Calculated properties

Crystal & Symmetry & Functional & Lattice constant a [Å] & lab value \\
\hline
aluminum (Al) & Fm3̄m, No. 225 & DFT (PBE) & 4.042 & a = 4.05 Å \\